Simulation summary

[DFT (r2SCAN)] Ca2In3Ga (space group P3m1): reflectance (λ = 450 nm) = 65 %, reflectance (λ = 550 nm) = 68 %, reflectance (λ = 633 nm) = 68 %, reflectance (λ = 650 nm) = 67 %
[DFT (r2SCAN)] Li3Ag4Zn2 (space group P-3m1): reflectance (λ = 450 nm) = 88 %, reflectance (λ = 550 nm) = 91 %, reflectance (λ = 633 nm) = 92 %, reflectance (λ = 650 nm) = 92 %
[DFT (r2SCAN)] Cr₅B₂P (space group I4/mcm): reflectance (λ = 450 nm) = 51 %, reflectance (λ = 550 nm) = 55 %, reflectance (λ = 633 nm) = 56 %, reflectance (λ = 650 nm) = 57 %
[DFT (r2SCAN)] Pt₁₂AgGa₃ (space group P4/mmm): reflectance (λ = 450 nm) = 60 %, reflectance (λ = 550 nm) = 64 %, reflectance (λ = 633 nm) = 63 %, reflectance (λ = 650 nm) = 63 %
[DFT (r2SCAN)] YTaCo (space group P4/nmm): reflectance (λ = 450 nm) = 52 %, reflectance (λ = 550 nm) = 47 %, reflectance (λ = 633 nm) = 50 %, reflectance (λ = 650 nm) = 50 %
[DFT (r2SCAN)] Ti₂NbC (space group R-3m): reflectance (λ = 450 nm) = 45 %, reflectance (λ = 550 nm) = 46 %, reflectance (λ = 633 nm) = 50 %, reflectance (λ = 650 nm) = 52 %
[r2SCAN+rVV10] BaLaSe₂ (space group P6₃/mmc): reflectance (λ = 450 nm) = 12 %, reflectance (λ = 550 nm) = 10 %, reflectance (λ = 633 nm) = 12 %, reflectance (λ = 650 nm) = 13 %
[DFT (r2SCAN)] Hf3Zr3NbN8 (space group R-3m): reflectance (λ = 450 nm) = 20 %, reflectance (λ = 550 nm) = 58 %, reflectance (λ = 633 nm) = 81 %, reflectance (λ = 650 nm) = 82 %
[DFT (r2SCAN)] BaCa2Ga4 (space group Immm): reflectance (λ = 450 nm) = 41 %, reflectance (λ = 550 nm) = 44 %, reflectance (λ = 633 nm) = 48 %, reflectance (λ = 650 nm) = 48 %
[DFT (r2SCAN)] ThNiAs (space group I41md): reflectance (λ = 450 nm) = 41 %, reflectance (λ = 550 nm) = 48 %, reflectance (λ = 633 nm) = 46 %, reflectance (λ = 650 nm) = 46 %
[DFT (r2SCAN)] TaReSi (space group P-62m): reflectance (λ = 450 nm) = 52 %, reflectance (λ = 550 nm) = 52 %, reflectance (λ = 633 nm) = 48 %, reflectance (λ = 650 nm) = 47 %
[DFT (r2SCAN)] AuGe₂SiP₄ (space group Fmm2): reflectance (λ = 450 nm) = 45 %, reflectance (λ = 550 nm) = 41 %, reflectance (λ = 633 nm) = 39 %, reflectance (λ = 650 nm) = 38 %